Simulation summary

Crystal; Space group; Functional; Remark; net magnetic moment μ [μB/atom]
Cd4TeSeS2; I-42m; r2SCAN+rVV10; -; 0.00
ordered Ba₀.₅Sr₀.₅Br₂; P2₁/m; r²SCAN; -; 0.00
NiAl₃Ge₃; Cmmm; r²SCAN; -; 0.00
ZrAsF; Pnma; r2SCAN+rVV10; -; 0.00
CaPtH6; F-43m; r²SCAN; -; 0.00
Y₂ScAlO₆; P2₁/c; r²SCAN; -; 0.00
CaSmNiFeO6; P21; r2SCAN+U; 4f moments left out; 0.50
NiSn₂Te₃; Pc; r2SCAN+rVV10; -; 0.00
CaTi₂O₄; Pnma; r2SCAN+U; -; 0.00
Li₂(B₂H₇)(BH₄); Cmmm; r²SCAN; -; 0.00
HfNi₂N; P2/c; r²SCAN; the magnetic order is undecided; 0.27
CaLuAgTe₃; R3m; r2SCAN+rVV10; -; 0.00
BiGaO3; Pnma; r²SCAN; -; 0.00
TaOsIr; I4₁/amd; r²SCAN; -; 0.00
CaMnHf₂Se₆; I4₁/amd; r²SCAN; -; 0.00
CaCu₃O₄; P4/mmm; r2SCAN+U+rVV10; -; 0.00
CoIn2; Fddd; r²SCAN; the magnetic order is undecided; 0.00
HfWSi; Pnma; r²SCAN; -; 0.00
SrGa₂BiAs; Pm; r2SCAN+rVV10; -; 0.00
Y₅Fe₄CoB₅; P4/n; r²SCAN; the magnetic order is undecided; 0.42
TlPbOI; C2/m; r2SCAN+rVV10; -; 0.00
FeInHf₂O₆; P2₁/c; r2SCAN+U; -; 0.00
K4SrCr3O12; P-3; HSE06; -; 0.00
CO₂; Pbcn; r²SCAN; -; 0.00
HgNiTi₂O₆; R-3; r2SCAN+U; the magnetic order is undecided; 0.20
CuMoF5; C2/c; HSE06; -; 0.00
GeTeSe; P-1; r2SCAN+rVV10; -; 0.00
ordered Mg₀.₂₅Zn₀.₇₅O; Cm; r²SCAN; -; 0.00
ScSb₃Te₆; P2₁/m; r2SCAN+rVV10; -; 0.00
Co₂GeTe₅; P2₁/c; r2SCAN+rVV10; -; 0.00
K₃SbSe₄; R3c; r2SCAN+rVV10; -; 0.00
Mn2Ti3N5; P4/mmm; r²SCAN; -; 0.17